First-principles data

amorphous SiO2 with 4.1 OH per nm², reaction [C4H10O2Si]H* + RuO4 → [C4H10O2Si]ORuO2(OH)* at a full inhibitor layer of butyltrihydroxysilane (bound by Si(nBu)(OH)3 + H* → SiC4H11O2* + H2O; 2.8 per nm²), 1.45 nm² cell, gas at 10 Pa / transition-state theory on optB88-vdW//r²SCAN+rVV10 (remark: not checked against measurements; one patch of a glass that a learned potential made; the slab has a lower form; with estimated vibrations) / Arrhenius activation energy at 250 °C, relative to the adsorbed state: 1.03 eV / log10 of the rate constant from the adsorbed state in s⁻¹ at 250 °C: 2.4 / log10 of the reverse rate constant in s⁻¹ at 250 °C: 0.9 / base-10 logarithm of the per-site forward rate in s⁻¹ at 250 °C, assuming no reverse reaction: -5.0